First-principles data

Within r²SCAN on r²SCAN+rVV10 geometries, a C atom (bonded to O and Co; one of 2 alike) of intact adsorbed CoCp(CO)2 on ZrO2(-111) (monoclinic, hydroxylated, bridging OH at 4.5 nm⁻²) (surface coverage 0.75 nm⁻²) (remark: less sure, as electrons probably drifted into a level that the hole pulls down) is found to have a Bader charge of C (with the core hole, counting its charge) of 0.37 e and an adsorbate's gain of Bader electrons with the core hole (which overstates the charge transfer) of 0.12. A C atom (bonded to H and 2 C; one of 2 alike) of intact adsorbed thiophene on bare monoclinic HfO2(-111) (coverage 0.76 per nm²) was studied in r²SCAN on r²SCAN+rVV10 geometries, where its Bader charge of C (ground state) equals 0.07 e, its Bader charge of C (with the core hole, counting its charge) equals -1.22 e, its adsorbate's gain of Bader electrons with the core hole (which overstates the charge transfer) equals 0.14 and its range of the initial-state C 1s shifts over the like atoms (highest less lowest) equals 0.21 eV. A C atom (in C12H14O3Y; bonded to 3 C and Y; C-C 1.41 to 1.49 Å, C-Y 2.71 Å) of the adsorbed product of the step O-Y(MeCp)2* + O3 → O-Y(MeCp)(MeCpO3)* (earlier: Y(MeCp)3 binds at O-H and loses MeCp as MeCpH) on hydroxylated α-cristobalite SiO2(101) (single silanols, 4.9 OH/nm²) (surface coverage 0.61 nm⁻²) was studied in r²SCAN on r²SCAN+rVV10 geometries (remark: the product may have lower forms), where its Bader charge of C (ground state) equals -0.20 e, its Bader charge of C (with the core hole, counting its charge) equals -1.21 e and its adsorbate's gain of Bader electrons with the core hole (which overstates the charge transfer) equals 0.08. Within r²SCAN on r²SCAN+rVV10 geometries, a C atom (bonded to 2 O and C) of intact adsorbed acetic acid on bare Cu2O (111) substrate (surface coverage 0.81 nm⁻²) (remark: another termination may be more stable; the surface is metastable, as it has a lower form; includes a rearrangement of the slab) is found to have a Bader charge of C (ground state) of 1.60 e. A C atom (in C8H24N4Ta; bonded to 3 H and N; one of 8 alike) of the adsorbed product of the step Ta(NMe2)5 → Ta(NMe2)4* + NMe2* on bare Cu(111) (coverage 1.14 per nm²) was studied in r²SCAN on r²SCAN+rVV10 geometries (remark: the product may have lower forms), where its Bader charge of C (ground state) equals 0.33 e and its range of the initial-state C 1s shifts over the like atoms (highest less lowest) equals 0.35 eV. A C atom (bonded to H and 2 C; one of 5 alike) of intact adsorbed aniline on fluorinated wurtzite ZnO(10-10) slab, 11.9 F per nm² (surface coverage 0.75 nm⁻²) was studied in r²SCAN on r²SCAN+rVV10 geometries (remark: the surface is metastable, as it has a lower form; a bond of the surface opens), where its Bader charge of C (ground state) equals -0.15 e, its Bader charge of C (with the core hole, counting its charge) equals -1.26 e, its adsorbate's gain of Bader electrons with the core hole (which overstates the charge transfer) equals 0.10 and its range of the initial-state C 1s shifts over the like atoms (highest less lowest) equals 0.28 eV. an additional C atom in a-W36Si14N50 (in one cell, at the highest saddle of the easiest endless path, with nearby atoms N 1.29, W 2.18, W 2.28 Å away) was studied in r2SCAN meta-GGA (remark: a learned potential made the glass), where its Bader charge of C equals 0.27 e, its rough partial volume of C equals 7.9 Å³ and its largest displacement of a host atom (one of N) equals 0.76 Å. A C atom (bonded to H and 2 C) of intact adsorbed acetylacetone (enol) on hydroxylated α-Al2O3(0001) (5.1 terminal OH/nm², 5.1 bridging OH/nm²) (surface coverage 0.73 nm⁻²) was studied in r²SCAN on r²SCAN+rVV10 geometries (remark: a bond of the surface opens), where its Bader charge of C (ground state) equals 0.11 e, its Bader charge of C (with the core hole, counting its charge) equals -1.23 e and its adsorbate's gain of Bader electrons with the core hole (which overstates the charge transfer) equals 0.12. A C atom (in CO; bonded to O, and to 3 Ni of the surface) of reacted Mo(CO)6 (split into C5MoO5 (on Ni) and CO (on Ni)) on bare (111)-oriented nickel surface (surface coverage 1.20 nm⁻²) was studied in r²SCAN on r²SCAN+rVV10 geometries (remark: other products may be lower), where its Bader charge of C (ground state) equals 0.71 e, its Bader charge of C (with the core hole, counting its charge) equals 0.01 e and its adsorbate's gain of Bader electrons with the core hole (which overstates the charge transfer) equals 1.16. Cleavage through a sheet of interstitial C in the (100) plane of TiN in Fm-3m (2.79 C per nm² or 1 per 4 primitive cells of the plane, neutral cell, cut between atomic planes 2.12 Å apart, with Ti and N outermost on both sides, with C on the relaxed surface after cleaving) was studied in r2SCAN meta-GGA, where its Bader charge of C equals -0.70 e, its shortest C-N distance equals 1.343 Å and its height of C above the outermost host atom equals -0.97 Å. A C atom (bonded to 3 H and C) of intact adsorbed EtCOOH on hydroxylated (001) surface of anatase TiO2 with 4.7 terminal OH groups per nm² (surface coverage 0.78 nm⁻²) was studied in r²SCAN on r²SCAN+rVV10 geometries (remark: the real surface's full reconstruction is left out), where its Bader charge of C (ground state) equals 0.03 e, its Bader charge of C (with the core hole, counting its charge) equals -1.08 e and its adsorbate's gain of Bader electrons with the core hole (which overstates the charge transfer) equals 0.10. Within r²SCAN on r²SCAN+rVV10 geometries, a C atom (in C4H12O4Ti; bonded to 3 H and O; C-O 1.40 Å; one of 3 alike) of reacted Ti(OMe)4 (turned into C4H13O5Ti (with OH from the slab, on Si)) on Si(100)-(2×1) with every dimer capped by one OH and one H, the OH groups aligned on one side of the row (surface coverage 0.85 nm⁻²) (remark: the surface is metastable, as it has a lower form; other products may be lower) is found to have a Bader charge of C (ground state) of 0.56 e, a Bader charge of C (with the core hole, counting its charge) of -0.53 e, an adsorbate's gain of Bader electrons with the core hole (which overstates the charge transfer) of 0.11 and a range of the initial-state C 1s shifts over the like atoms (highest less lowest) of 0.23 eV.